First-principles data

[r²SCAN+D3(BJ)] orthorhombic TiCl2I [Cmcm, #63] (remark: doubtful: it includes the strain energy of another functional's geometry): formation energy = -1.7 eV atom⁻¹
[PBEsol] AlVO4 [F-43m]: formation energy = -2.7 eV atom⁻¹
[PBEsol] orthorhombic Cu2SnSeTe2 [Cmc21, #36]: formation energy = -0.1 eV atom⁻¹
[optPBE-vdW] monoclinic Hf2ZrTi3N6 [Cm, #8] (remark: doubtful: it includes the strain energy of another functional's geometry): formation energy = -1.8 eV atom⁻¹
[r2SCAN] tetragonal ZrTiSi [I4/mmm, #139]: formation energy = -0.8 eV atom⁻¹
[optPBE-vdW] tetragonal LaCu2O4 [I41/a, #88] (remark: doubtful: it includes the strain energy of another functional's geometry): formation energy = -1.8 eV atom⁻¹
[HSE06] hexagonal HfCo2Ga [P63/mmc, #194]: formation energy = -0.1 eV atom⁻¹
[rSCAN] trigonal RuCoAg2 [P-3m1, #164] (remark: doubtful: it includes the strain energy of another functional's geometry): formation energy = 0.4 eV atom⁻¹
[LDA] tetragonal Cs4Sn3PbBr12 [I4/m, #87] (remark: doubtful: it includes the strain energy of another functional's geometry): formation energy = -1.6 eV atom⁻¹
[PET-OMat-S (machine-learned potential)] rhombohedral Ru5Ni [R32, #155]: formation energy = 0.1 eV atom⁻¹
[HSE06] monoclinic Y3Sc2 [C2/c, #15] (remark: doubtful: it includes the strain energy of another functional's geometry): formation energy = 0.0 eV atom⁻¹
[PBEsol] monoclinic Ni4Au2Cu3 [C2/m, #12]: formation energy = 0.0 eV atom⁻¹
[RPA@r²SCAN] monoclinic NbV3B4 [Cm, #8]: formation energy = -0.8 eV atom⁻¹
[PBEsol] monoclinic Hf4Ta4GaSi3 [P2, #3]: formation energy = -0.6 eV atom⁻¹
[mBEEF] monoclinic La3PSe2 [C2/m, #12] (remark: doubtful: it includes the strain energy of another functional's geometry): formation energy = -2.1 eV atom⁻¹
[PET-MAD-S 1.6 (machine-learned potential)] monoclinic Pb8Se3Te2S3 [P2/m, #10]: formation energy = -0.6 eV atom⁻¹
[r2SCAN] tetragonal Ti4Ta3VN4 [I4mm, #107]: formation energy = -1.2 eV atom⁻¹
[PBEsol] monoclinic Ga3SiCN3 [Pm, #6]: formation energy = -0.6 eV atom⁻¹
[PET-OMat-S (machine-learned potential)] Au4Ag4Sn [I4/mmm]: formation energy = -0.1 eV atom⁻¹
[LDA] Zr8Sn [I4/mmm] (remark: doubtful: it includes the strain energy of another functional's geometry): formation energy = -0.2 eV atom⁻¹
[PBEsol] Hf8In3GaC4 [Imm2]: formation energy = -0.8 eV atom⁻¹
[OFR2] cubic Cr12Sn3Si [Fm-3, #202] (remark: doubtful: it includes the strain energy of another functional's geometry): formation energy = 0.2 eV atom⁻¹
[PBEsol] triclinic Hg6TeS5 [P1, #1]: formation energy = -0.1 eV atom⁻¹
[optB88-vdW] LaAu2GaSn [P4/nmm] (remark: doubtful: it includes the strain energy of another functional's geometry): formation energy = -0.6 eV atom⁻¹